According to r²SCAN + T-matrix and Boltzmann transport, vanadium replacing carbon in 4H-CSi (No. 186) (4H structure, vanadium relaxes away from the quasi-cubic carbon site to resemble an interstitial next to a vacancy, net charge +3, ignoring scattering by free carriers, mean over all directions) (remark: this method missed its lab check on dopants that give free carriers; the defect's scattering is probably a little low) has a defect concentration for a 10% reduction in lattice thermal conductivity at 300 K of 1.9e+18 cm^-3 and a defect concentration for a 50% reduction in lattice thermal conductivity at 300 K of 3.4e+19 cm^-3.